Crystal, Symmetry, Case, Functional, Remark, Result
amorphous SiO2 with 4.1 F per nm², -, "ligand transfer F* + AlCl(CH3)2 → CH3* + AlFCl(CH3), which hands CH3 to a top Si atom (originally bonded to 3 O and 1 F), 1.45 nm² cell", r2SCAN+rVV10, not checked against measurements; one patch of a glass that a learned potential made, "pre-reaction adsorption energy, negative for a bound state -0.80 eV; net reaction energy including product desorption, relative to the separated reactants -0.54 eV; reaction energy before product desorption, relative to the separated reactants -1.34 eV; ΔE_des of the gaseous product 0.80 eV"
a-Si4O5N2, -, "reaction Si-N + NH3 → Si-NH2 + H-N of one molecule with one Si-N bond, one reaction site chosen for its low-lying saddle point, scissile bond 1.81 Å, target Si with a first shell of 2 O and 2 N, leaving N shared by 3 Si at 86° and 150° to the scissile bond", rev-vdW-DF2 on r2SCAN+rVV10 geometries, "barely checked against measurements; a learned potential made the glass; probably about 0.2 eV too low, to judge by coupled cluster on molecules", TS energy (relative to the isolated molecule and bare glass) 0.39 eV
C, "Fd-3m, no. 227", "carbon–carbon complex (C_i–C_i), energetically preferred configuration in each charge state", DD-r2SCAN, -, "charge-state +1 relaxation volume, Fermi level pinned to the valence band edge 18.8 Å³; relaxation volume (charge state +1, electron reservoir at the CBM) 19.7 Å³; lower bound over defect orientations of the formation energy change per unit tensile biaxial strain in the (001) plane, charge +1, Fermi level at VBM -1044 meV/%; maximum dE_f/dε over defect orientations for biaxial tensile strain in the (001) plane, q = +1, E_F at the VBM -862 meV/%; rate of change of the formation energy with uniaxial-stress tensile strain along [110], q = +1, Fermi energy at the valence band edge, lowest value over orientations -876 meV/%; formation energy change per unit tensile strain under [110] uniaxial stress, highest value over orientations, q = +1, E_F at the valence band maximum -111 meV/%"
pair of neutral Cs and Pt atoms in vacuum, -, "zero of energy at infinitely separated atoms, lowest electronic state obtained", scalar-relativistic Hartree-Fock, not checked against measurements, interaction energy ΔE_int at 0.4 Å 9007.5 eV; interaction energy ΔE_int at 0.45 Å 6294.3 eV; interaction energy ΔE_int at 0.5 Å 4557.7 eV; interaction energy ΔE_int at 0.6 Å 2552.0 eV; interaction energy ΔE_int at 0.7 Å 1481.7 eV; interaction energy ΔE_int at 0.8 Å 894.2 eV
"NH2/NH-terminated β-Si3N4(0001) (6.0 NH2 nm⁻², 6.0 NH nm⁻²)", -, "reaction N-SiH3* + H → N-SiH2* + H2 (hydrogen abstraction by a radical; following N-H* + SiH3(NiPr2) → N-SiH3* + HNiPr2; the grafted Si is bonded to one NH of the surface), periodic surface cell, 1.50 nm²", rev-vdW-DF2//r2SCAN+rVV10, not checked against measurements, "overall reaction energy, from separated reactants to separated products -0.87 eV; reaction energy ΔE, separated reactants → adsorbed products (before desorption) -0.92 eV; energy of desorption of the gaseous product 0.05 eV"
amorphous In-Ga-Zn oxide (In:Ga:Zn = 1:3:6), -, "Ga atom (bonded to 4 O; to 5 O without the defect; 2.24 Å from the defect) at an O vacancy holding one H (charge -1; as H on metal; the missing O was bonded to 2 Ga and 2 Zn; nearest metals Ga at 1.8 Å, Ga at 2.2 Å, Zn at 2.4 Å, Zn at 2.6 Å and Zn at 2.9 Å)", DFT (r2SCAN), "not checked against measurements; a learned potential made the glass; metals trap two of the electrons, and in HSE06 such forms are almost never as stable as charge +1; without the cell's charged background, about 0.2 eV higher per unit of positive charge; with the core hole its sign may differ", "initial-state ΔBE(Ga 1s) vs. the Ga mean in the defect-free film 0.25 eV; Ga 1s binding energy shift in the initial-state approximation, relative to the same atom without the defect 0.15 eV"
gas-phase reaction Hf(NMe2)3(OiPr) → Hf(NMe2)3(OH) + propene, -, -, PBE0-D3(BJ), -, "imaginary frequency of the transition state (absolute value) 1896 cm⁻¹; d_TS(C-H), breaking bond 1.327 Å; d_TS(O-C), breaking bond 1.990 Å; TS O-H bond distance (bond being made) 1.326 Å"
gaseous Nb(NtBu)F2⁻, -, "singlet, anion of: (tert-butylimido)difluoroniobium", ωB97X-D3(BJ), -, interatomic distance d(Nb-N) 1.767 Å; Nb–F distance (center to ligand) 1.932 Å; angle F-Nb-F 127 deg; θ_F-Nb-N 117 deg